Computed values

The recoil ejection of Hf from the surface of initially bare monoclinic HfO2(-111), then modified (O replaced by 2 Cl: 0.8 per nm²) (kick along the outward normal to the Hf atom, which has 5 Hf-O and 2 Hf-Cl bonds to the surface and lies 1.77 Å below the highest atom, 1.31 nm² cell at 0 K) was studied in r2SCAN meta-GGA (remark: not checked against measurements), where its energy to remove a neutral Hf atom to infinity without relaxation equals 24.65 eV.
The recoil ejection of H from the surface of Ge(100)-(2×1), with one SH and one H on each dimer, and every SH on the same side of the row (kick along the outward normal to the H atom, which has 1 H-S bond to the surface and is outermost, 1.28 nm² cell at 0 K) was studied in r2SCAN meta-GGA (remark: this method missed its lab check on differences between elements' cohesive energies), where its energy to remove a neutral H atom to infinity without relaxation equals 3.69 eV.
The recoil ejection of H from the surface of bare p(2×2) buckled-dimer (100) surface of silicon modified by adding 5.1 HBr per square nanometer (H recoil perpendicular to and away from the surface, site 1.07 Å below the outermost atom, 1 H–Si surface bond, cell area 1.18 nm², 0 K) was studied in r2SCAN+rVV10 on r2SCAN geometries (remark: the same calculation in r2SCAN missed its lab check on differences between elements' cohesive energies), where its energy to remove a neutral H atom to infinity without relaxation equals 3.60 eV.